Within rev-vdW-DF2, Cs₂SnGeF₆ in Pm is found to have a net magnetization of 0.00 μB per atom. Within r2SCAN meta-GGA, Ti₂OF₄ in Immm is found to have a net magnetization of 0.00 μB per atom. CsCuFeF₆ in C2/c was studied in r2SCAN+U, where its net magnetization equals 0.00 μB per atom. HfNbTe in P4/nmm was studied in r2SCAN+D4, where its net magnetization equals 0.00 μB per atom.